Relaxed structures from a DFT study of Ni on Al's site at the threading screw (c-type) dislocation in AlN (P63mc)

They can include metastable forms and reference structures, such as a clean host or a free molecule. Learned potentials proposed many of the starting structures, and made any amorphous part.

The defect in the dipole's cell (Al335N336Ni, charge +1, net moment 2 μB), relaxed in r2SCAN:
672
Lattice="17.0646 -18.8737 2.4891 20.2065 18.8737 -2.4891 0 0 9.9566" pbc="T T T"
N 26.643 11.682 -1.417
N 17.37 11.685 -1.335
N 15.822 14.364 -1.337
N 20.455 11.697 -1.209
N 23.551 11.695 -1.237
N 18.898 14.413 -1.109
N 22 14.407 -1.055
Al 14.233 9.887 -1.022
Al 26.672 9.882 -0.871
Al 15.804 7.221 -0.822
Al 17.351 9.889 -0.768
Al 15.792 12.558 -0.838
N 20.437 17.115 -0.809
Al 25.119 7.192 -0.738
Al 20.454 9.891 -0.654
Al 23.562 9.89 -0.689
Al 25.118 12.581 -0.677
Al 17.352 4.503 -0.552
Al 18.902 7.192 -0.645
Al 22.01 7.193 -0.616
Al 18.897 12.59 -0.63
Al 22.007 12.587 -0.578
Al 20.458 4.499 -0.458
Al 23.572 4.499 -0.505
Al 17.332 15.286 -0.53
Al 20.448 15.282 -0.4
Al 18.911 1.809 -0.223
Al 22.023 1.81 -0.207
N 4.907 4.511 -0.11
N 31.033 1.767 0.008
Al 23.538 -0.873 0.142
Al 1.785 0.888 0.08
Al 4.888 0.887 0.085
Al 35.928 0.883 0.12
N 7.977 4.618 0.096
Al 14.128 -0.924 0.203
Al 7.934 0.932 0.247
Al 32.709 0.913 0.233
N 9.331 2.076 0.17
N 32.792 4.48 0.204
Al 26.581 -0.857 0.34
N 9.598 7.21 0.405
Al 15.774 -3.58 0.498
Al 6.448 3.599 0.478
N 11.069 -4.5 0.601
Al 25.095 -3.58 0.556
Ni 29.706 -1.39 0.641
N 11.159 4.504 0.589
N 11.156 9.896 0.55
N 29.786 -4.502 0.69
Al 11.062 1.5 0.671
N 29.689 4.491 0.685
Al 12.671 -3.528 0.826
Al 7.977 6.351 0.809
N 12.711 7.204 0.762
Al 26.618 -6.319 0.91
Al 31.276 3.509 0.898
Al 9.445 3.772 0.881
N 28.187 7.19 0.887
N 14.26 9.897 0.88
Al 28.129 -3.689 0.999
N 12.876 1.959 1.041
N 26.634 9.877 1.029
N 7.976 -4.485 1.055
N 31.5 -1.846 1.102
N 26.627 4.483 1.147
N 14.285 4.552 1.099
N 15.82 7.209 1.079
N 17.364 9.899 1.131
N 15.81 12.599 1.058
Al 11.133 -6.284 1.18
N 9.558 -1.736 1.22
Al 11.118 6.302 1.169
N 25.086 7.186 1.158
N 20.452 9.896 1.246
N 23.544 9.896 1.211
N 25.09 12.597 1.225
Al 9.574 -8.99 1.321
Al 29.741 -6.303 1.277
N 4.897 -4.473 1.343
N 17.353 4.472 1.348
Al 29.777 6.282 1.283
N 18.906 7.182 1.256
N 21.999 7.183 1.286
Al 12.674 8.995 1.321
N 18.905 12.61 1.27
N 21.997 12.605 1.322
N 28.177 1.746 1.366
N 20.451 4.471 1.444
N 23.551 4.473 1.397
N 17.351 15.321 1.363
Al 9.565 -3.617 1.511
N 6.423 -1.772 1.524
Al 28.223 8.984 1.47
Al 14.229 11.681 1.471
N 20.447 15.308 1.498
Al 8.017 -6.298 1.551
Al 31.302 -3.64 1.598
N 34.384 -1.729 1.606
N 15.778 1.747 1.584
N 25.093 1.765 1.6
Al 28.21 3.638 1.629
Al 12.706 3.679 1.56
Al 14.238 6.342 1.577
Al 15.791 9.003 1.621
N 3.34 -1.765 1.662
N 18.893 1.767 1.679
N 22.004 1.768 1.696
Al 26.663 6.303 1.651
Al 25.106 8.986 1.722
Al 17.344 11.685 1.742
Al 26.652 11.654 1.665
Al 15.783 14.372 1.723
Al 17.338 6.295 1.816
Al 18.896 8.988 1.8
Al 22.003 8.99 1.836
Al 23.555 11.686 1.841
Al 6.466 -3.606 1.913
Al 15.777 3.605 1.918
Al 20.448 6.292 1.918
Al 23.557 6.295 1.871
Al 20.448 11.688 1.867
N 17.316 -0.931 1.999
N 20.446 -0.923 1.996
N 23.569 -0.926 2.047
Al 29.487 0.673 2.05
N 1.783 0.929 1.981
N 4.891 0.934 1.99
N 35.927 0.939 2.018
Al 25.112 3.61 1.984
Al 18.887 14.385 1.966
Al 21.999 14.381 2.021
Al 3.354 -3.597 2.07
N 14.105 -0.976 2.123
N 7.939 0.945 2.112
Al 18.89 3.6 2.082
Al 22.001 3.601 2.103
Al 7.878 -0.883 2.22
N 26.662 -0.931 2.224
Al 10.67 -0.718 2.201
Al 14.143 0.945 2.19
N 32.722 1.02 2.15
N 18.854 -14.376 2.327
N 18.882 -3.61 2.269
N 22.002 -3.606 2.295
Al 4.886 -0.907 2.33
Al 32.82 -0.874 2.259
Al 17.325 0.91 2.342
Al 26.569 0.91 2.316
Al 20.438 17.072 2.267
N 15.722 -14.382 2.417
N 20.436 -6.29 2.449
N 15.759 -3.618 2.394
Al 1.791 -0.905 2.367
Al 35.951 -0.901 2.362
Al 20.442 0.911 2.382
Al 23.544 0.917 2.387
N 10.97 0.999 2.431
N 6.468 3.626 2.384
N 17.305 -11.691 2.512
N 20.422 -11.676 2.485
N 18.873 -8.988 2.523
N 17.321 -6.3 2.497
N 25.118 -3.605 2.459
N 29.786 -1.078 2.513
N 23.522 -11.639 2.607
N 15.761 -9.006 2.633
N 21.983 -8.971 2.56
N 23.554 -6.29 2.553
N 14.185 -11.689 2.689
N 25.105 -8.982 2.744
N 14.21 -6.34 2.693
N 12.641 -3.681 2.731
Al 15.75 -1.768 2.733
Al 18.882 -1.78 2.675
Al 21.998 -1.778 2.7
Al 3.344 1.786 2.668
N 9.551 3.7 2.74
N 8.023 6.331 2.709
N 26.661 -6.299 2.811
Al 25.106 -1.775 2.837
Al 6.428 1.789 2.771
Al 34.388 1.789 2.772
N 31.272 3.679 2.798
Al 17.303 -15.294 2.867
Al 20.412 -15.292 2.85
N 12.639 -8.994 2.886
Al 20.437 -4.474 2.925
N 28.203 -3.634 2.886
Al 14.189 -15.301 3.032
Al 18.871 -12.596 3.03
N 11.069 -11.685 2.997
Al 17.334 -4.479 2.973
Al 23.542 -4.474 3.02
Al 9.489 1.853 3.045
Al 4.903 4.489 2.965
Al 15.765 -12.599 3.13
Al 21.968 -12.583 3.079
Al 17.331 -9.899 3.144
Al 20.427 -9.884 3.11
Al 18.884 -7.183 3.076
Al 21.981 -7.172 3.108
N 11.085 -6.301 3.081
N 11.159 6.28 3.07
Al 23.517 -9.864 3.228
N 9.533 -8.99 3.219
Al 15.791 -7.207 3.195
N 29.78 -6.282 3.176
Al 14.246 -4.538 3.179
Al 28.237 -1.804 3.169
Al 7.974 4.525 3.226
N 29.738 6.306 3.184
N 12.71 8.975 3.221
Al 14.225 -9.896 3.324
Al 25.078 -7.186 3.291
Al 26.615 -4.5 3.313
Al 12.73 -1.957 3.316
Al 32.882 4.535 3.251
Al 12.658 -12.599 3.375
N 9.423 -3.723 3.38
Al 31.382 1.954 3.359
N 28.192 8.991 3.371
N 14.267 11.672 3.37
Al 26.633 -9.876 3.481
Al 12.68 -7.201 3.478
N 7.956 -6.329 3.452
N 31.321 -3.549 3.492
N 12.675 3.526 3.458
N 28.104 3.719 3.488
N 14.253 6.274 3.472
Al 9.565 7.194 3.475
N 15.812 8.977 3.52
Al 11.122 -9.896 3.623
Al 28.188 -7.189 3.596
N 26.617 6.322 3.552
N 25.084 8.993 3.623
Al 11.123 9.886 3.63
N 17.37 11.677 3.639
N 26.634 11.672 3.567
N 15.839 14.364 3.612
Al 11.102 -4.51 3.666
Al 11.075 4.496 3.686
N 17.354 6.269 3.715
N 18.909 8.975 3.699
N 22 8.985 3.738
N 23.547 11.7 3.742
Al 9.568 -7.206 3.837
Al 29.73 -4.509 3.77
N 6.425 -3.574 3.822
N 10.965 -1.375 3.798
N 29.642 1.247 3.758
N 15.794 3.563 3.809
Al 29.767 4.532 3.767
N 20.451 6.273 3.818
N 23.542 6.278 3.773
N 20.456 11.693 3.769
N 25.088 3.578 3.891
Al 12.664 7.189 3.851
N 18.906 14.401 3.868
N 22.003 14.408 3.923
N 3.335 -3.569 3.97
N 18.896 3.573 3.981
N 21.995 3.573 4.002
Al 28.219 7.209 3.958
Al 14.229 9.878 3.959
N 7.9 -0.866 4.068
N 32.81 -0.832 4.148
N 14.137 0.867 4.105
Al 26.663 9.881 4.112
Al 15.796 12.558 4.13
Al 7.966 -4.591 4.17
Al 9.286 -2.052 4.204
Al 31.203 -1.808 4.242
N 4.874 -0.874 4.23
N 17.322 0.877 4.236
N 26.575 0.88 4.169
Al 28.006 2.024 4.232
Al 14.203 4.487 4.153
Al 15.78 7.188 4.155
Al 25.097 7.217 4.243
Al 17.344 9.878 4.208
N 20.448 17.111 4.169
N 1.784 -0.875 4.266
N 35.947 -0.87 4.257
N 20.444 0.882 4.281
N 23.544 0.884 4.287
Al 12.474 1.768 4.264
Al 26.626 4.586 4.26
Al 18.89 7.187 4.332
Al 20.449 9.888 4.324
Al 23.554 9.898 4.29
Al 18.898 12.581 4.348
Al 25.116 12.586 4.302
Al 4.898 -4.5 4.421
Al 17.321 4.492 4.423
Al 21.999 7.195 4.364
Al 22.005 12.589 4.401
Al 17.344 15.264 4.448
Al 20.441 4.498 4.52
Al 23.549 4.505 4.474
N 15.818 -1.823 4.629
N 18.912 -1.807 4.574
N 22.035 -1.803 4.601
N 3.371 1.813 4.569
Al 15.718 1.802 4.604
Al 20.452 15.279 4.578
Al 3.34 -1.804 4.746
Al 6.427 -1.805 4.66
N 25.193 -1.798 4.738
Al 34.368 -1.8 4.655
N 6.511 1.812 4.673
Al 18.874 1.807 4.748
Al 25.087 1.824 4.731
N 34.444 1.833 4.665
N 17.301 -15.257 4.767
N 20.419 -15.258 4.751
N 20.458 -4.491 4.826
Al 21.991 1.811 4.779
N 14.182 -15.245 4.927
N 18.874 -12.575 4.93
N 17.343 -4.505 4.873
N 23.586 -4.487 4.925
N 9.693 1.859 4.902
N 4.934 4.503 4.868
N 15.756 -12.572 5.03
N 21.985 -12.565 4.981
N 17.33 -9.894 5.044
N 20.439 -9.878 5.012
N 18.892 -7.191 4.977
N 22.006 -7.178 5.01
N 23.548 -9.866 5.128
N 15.792 -7.227 5.095
N 14.273 -4.613 5.075
N 12.918 -2.071 5.149
Al 17.36 -0.882 5.07
Al 20.46 -0.881 5.072
Al 23.58 -0.873 5.119
Al 1.814 0.889 5.06
Al 4.928 0.884 5.074
Al 35.993 0.889 5.093
N 8.055 4.519 5.117
N 32.893 4.605 5.15
Al 17.301 -17.086 5.169
N 14.209 -9.88 5.223
N 25.121 -7.188 5.19
N 26.703 -4.491 5.206
N 28.48 -1.736 5.155
Al 14.314 -0.928 5.228
Al 8.123 0.926 5.177
N 31.56 2.072 5.185
N 12.645 -12.543 5.267
Al 18.899 -3.576 5.348
Al 26.749 -0.865 5.26
Al 32.966 0.927 5.279
Al 18.868 -14.392 5.404
N 26.669 -9.884 5.379
N 12.651 -7.204 5.38
Al 22.005 -3.573 5.373
N 9.611 7.198 5.373
Al 15.766 -14.389 5.496
N 11.091 -9.885 5.524
N 28.234 -7.198 5.495
Al 20.441 -6.273 5.527
Al 15.799 -3.595 5.46
Al 6.474 3.583 5.473
N 11.158 9.886 5.529
Al 17.33 -11.695 5.59
Al 20.425 -11.684 5.562
Al 18.885 -8.984 5.599
Al 21.979 -8.971 5.64
Al 17.344 -6.285 5.57
Al 23.544 -6.272 5.632
N 11.09 -4.499 5.566
Al 25.111 -3.569 5.551
Al 11.186 -1.497 5.65
Al 29.896 1.393 5.619
N 11.181 4.501 5.58
Al 23.513 -11.666 5.694
Al 15.796 -9.003 5.712
N 9.538 -7.197 5.739
N 29.812 -4.518 5.66
N 29.751 4.52 5.662
N 12.708 7.191 5.749
Al 14.231 -11.676 5.763
Al 25.084 -8.981 5.821
Al 14.271 -6.346 5.786
Al 9.578 3.529 5.803
Al 8.017 6.296 5.78
Al 26.645 -6.287 5.882
Al 12.803 -3.768 5.86
Al 28.221 -3.569 5.904
Al 31.437 3.747 5.946
N 28.192 7.208 5.859
N 14.261 9.885 5.858
Al 12.68 -8.992 5.964
N 9.373 -1.955 6.017
N 14.273 4.485 6.035
N 26.645 9.901 6.011
N 15.834 12.56 6.03
Al 11.127 -11.672 6.081
Al 11.131 -6.298 6.145
N 7.964 -4.547 6.075
N 28.125 1.935 6.066
N 15.814 7.188 6.051
N 25.09 7.204 6.144
N 17.368 9.881 6.107
N 31.338 -1.824 6.173
N 12.691 1.738 6.201
N 26.637 4.535 6.161
Al 11.115 6.283 6.159
N 18.908 7.179 6.233
N 20.456 9.894 6.225
N 23.547 9.904 6.191
N 18.912 12.601 6.25
N 25.102 12.61 6.202
Al 9.575 -8.987 6.297
Al 29.74 -6.303 6.266
N 4.896 -4.466 6.321
N 17.354 4.475 6.326
Al 29.785 6.311 6.256
N 22.003 7.184 6.265
Al 12.676 8.984 6.3
N 22.004 12.607 6.301
N 20.458 4.472 6.422
N 23.559 4.472 6.374
Al 28.23 9 6.449
Al 14.236 11.669 6.443
N 17.366 15.304 6.354
Al 9.542 -3.675 6.537
Al 31.32 -3.662 6.543
N 15.827 1.775 6.508
Al 12.684 3.618 6.491
Al 14.233 6.298 6.531
N 20.459 15.307 6.477
Al 8.011 -6.336 6.553
N 3.355 -1.761 6.648
N 34.413 -1.772 6.554
N 6.471 -1.742 6.557
N 25.157 1.755 6.628
Al 28.227 3.665 6.596
Al 26.669 6.335 6.648
Al 15.79 8.987 6.594
Al 26.676 11.69 6.644
Al 29.802 -1.037 6.716
N 18.911 1.771 6.65
N 22.023 1.77 6.679
Al 25.113 9.003 6.704
Al 17.357 11.663 6.721
Al 15.825 14.308 6.719
Al 17.341 6.294 6.794
Al 23.562 6.298 6.849
Al 18.902 8.982 6.778
Al 22.008 8.992 6.815
Al 20.456 11.686 6.846
Al 23.565 11.694 6.819
Al 6.471 -3.6 6.892
Al 15.784 3.609 6.895
Al 20.453 6.292 6.896
Al 18.903 14.378 6.946
N 17.358 -0.929 6.976
N 20.465 -0.921 6.973
N 23.583 -0.922 7.015
N 1.808 0.929 6.961
N 4.935 0.936 6.97
N 35.968 0.933 6.996
Al 25.129 3.614 6.965
Al 22.012 14.384 7
N 17.322 -17.058 7.068
Al 3.358 -3.594 7.052
N 14.31 -0.941 7.093
N 32.915 0.911 7.143
N 8.145 0.981 7.098
Al 18.897 3.602 7.057
Al 22.011 3.603 7.084
N 18.896 -3.609 7.249
Al 8.105 -0.941 7.164
N 26.757 -0.948 7.165
Al 32.882 -0.927 7.2
Al 11.58 0.718 7.182
Al 14.372 0.886 7.203
Al 20.454 17.074 7.245
N 18.875 -14.373 7.305
N 22.012 -3.606 7.273
Al 1.803 -0.905 7.346
Al 4.923 -0.904 7.313
Al 35.962 -0.908 7.334
N 29.935 0.683 7.321
Al 17.363 0.912 7.317
Al 26.791 0.974 7.252
N 15.76 -14.364 7.396
N 20.444 -6.293 7.428
N 15.782 -3.62 7.366
N 25.128 -3.601 7.447
N 11.278 -0.998 7.411
Al 20.461 0.913 7.359
Al 23.583 0.919 7.361
N 6.489 3.622 7.369
N 17.321 -11.683 7.491
N 20.435 -11.68 7.464
N 18.881 -8.988 7.501
N 21.993 -8.98 7.539
N 17.332 -6.301 7.472
N 23.559 -6.291 7.533
N 23.547 -11.671 7.591
N 15.773 -8.993 7.613
Al 3.368 1.785 7.643
N 14.215 -11.649 7.664
N 25.108 -8.993 7.72
N 14.227 -6.325 7.686
N 12.698 -3.696 7.72
Al 18.905 -1.779 7.657
Al 22.01 -1.776 7.676
Al 6.499 1.772 7.707
N 9.608 3.683 7.709
N 8.036 6.341 7.671
Al 17.327 -15.29 7.848
Al 20.432 -15.292 7.829
N 26.663 -6.325 7.775
N 28.22 -3.667 7.795
Al 15.821 -1.785 7.754
Al 25.115 -1.752 7.779
Al 34.426 1.77 7.786
N 31.301 3.583 7.807
N 12.647 -8.98 7.864
Al 17.347 -4.484 7.948
Al 20.446 -4.476 7.904
Al 4.913 4.482 7.946
Al 14.23 -15.274 7.999
Al 18.881 -12.594 8.009
N 11.09 -11.659 7.984
N 11.09 -6.275 8.047
Al 23.546 -4.473 8.003
Al 12.759 -1.85 8.026
Al 31.293 1.701 8.049
Al 15.78 -12.585 8.107
Al 21.98 -12.592 8.061
Al 17.338 -9.894 8.125
Al 20.433 -9.887 8.09
Al 18.89 -7.184 8.055
Al 21.986 -7.177 8.087
N 11.163 6.302 8.061
Al 23.527 -9.884 8.205
N 9.539 -8.968 8.199
Al 15.802 -7.199 8.183
N 29.778 -6.296 8.166
Al 14.275 -4.521 8.206
Al 8.002 4.539 8.155
N 29.738 6.256 8.157
N 12.713 8.988 8.199
Al 14.238 -9.873 8.306
Al 25.079 -7.199 8.265
Al 26.623 -4.534 8.259
Al 28.012 -1.937 8.343
Al 9.519 1.959 8.293
Al 32.883 4.471 8.269
N 28.197 8.974 8.349
N 14.269 11.678 8.343
Al 12.703 -12.535 8.365
N 7.996 -6.269 8.449
N 31.403 -3.691 8.432
N 9.574 -3.522 8.435
N 12.827 3.725 8.361
N 14.293 6.33 8.432
Al 26.635 -9.89 8.457
Al 12.684 -7.187 8.452
N 28.209 3.487 8.508
N 26.652 6.267 8.544
Al 9.566 7.198 8.458
N 15.823 8.997 8.495
Al 11.127 -9.875 8.605
Al 28.187 -7.2 8.579
N 29.799 -1.342 8.625
Al 11.147 4.511 8.646
N 25.097 8.98 8.602
Al 11.123 9.885 8.608
Al 11.174 -4.493 8.664
Al 29.748 -4.515 8.743
Al 29.806 4.47 8.748
N 17.367 6.279 8.696
N 23.553 6.271 8.748
N 18.914 8.98 8.679
N 22.005 8.983 8.716
Al 9.585 -7.184 8.829
N 6.455 -3.558 8.784
N 11.285 1.377 8.777
N 15.826 3.577 8.805
N 20.461 6.274 8.796
Al 12.681 7.205 8.818
N 25.108 3.566 8.857
Al 28.234 7.186 8.946
N 3.353 -3.567 8.951
N 18.917 3.574 8.957
N 22.013 3.573 8.982
Al 8.045 -4.483 9.129
N 8.111 -0.862 9.08
N 32.895 -0.881 9.087
N 14.351 0.869 9.05
Al 31.454 -1.992 9.183
Al 9.771 -1.765 9.24
N 1.801 -0.876 9.245
N 4.926 -0.872 9.207
N 35.964 -0.874 9.233
N 17.378 0.878 9.216
N 26.755 0.873 9.171
Al 12.964 2.054 9.185
Al 26.69 4.49 9.216
Al 14.284 4.593 9.152
N 20.47 0.882 9.258
N 23.586 0.88 9.255
Al 4.927 -4.487 9.397
Al 28.34 1.814 9.44
N 3.337 1.813 9.543
Al 6.529 -1.797 9.577
N 18.884 -1.806 9.558
N 22.005 -1.804 9.577
N 6.432 1.828 9.603
Al 15.823 1.809 9.644
N 17.312 -15.26 9.748
N 20.431 -15.258 9.729
Al 3.371 -1.8 9.716
N 15.742 -1.808 9.656
N 25.108 -1.799 9.682
Al 34.41 -1.803 9.658
Al 25.163 1.814 9.651
N 34.318 1.797 9.69
N 20.444 -4.492 9.805
N 14.194 -15.268 9.902
N 18.874 -12.574 9.91
N 17.317 -4.498 9.852
N 23.565 -4.494 9.903
N 12.56 -1.857 9.883
N 15.755 -12.576 10.008
N 21.988 -12.571 9.961
N 17.321 -9.888 10.025
N 20.434 -9.879 9.99
N 18.88 -7.188 9.956
N 21.996 -7.181 9.987
N 23.542 -9.872 10.103
N 15.766 -7.202 10.081
N 14.195 -4.517 10.097
Al 17.323 -0.88 10.06
Al 20.44 -0.881 10.052
Al 17.318 -17.09 10.151
N 14.201 -9.887 10.206
N 25.103 -7.208 10.166
N 26.654 -4.565 10.161
N 27.976 -2.008 10.172
N 12.644 -12.587 10.266
Al 18.882 -3.576 10.326
Al 18.874 -14.393 10.382
N 26.667 -9.883 10.358
N 12.636 -7.2 10.35
Al 21.99 -3.575 10.351
Al 15.765 -14.395 10.47
Al 20.425 -11.686 10.54
N 11.088 -9.898 10.504
N 28.225 -7.201 10.48
Al 20.432 -6.273 10.505
Al 17.326 -11.693 10.568
Al 18.879 -8.982 10.578
Al 21.976 -8.973 10.615
Al 17.331 -6.279 10.554
Al 23.535 -6.278 10.608
Al 14.226 -11.69 10.749
Al 23.518 -11.669 10.664
Al 15.782 -8.992 10.692
N 9.541 -7.195 10.726
Al 25.076 -8.991 10.799
Al 14.229 -6.296 10.758
Al 12.674 -8.989 10.943
Al 11.121 -11.693 11.057
N 17.275 -17.065 12.053
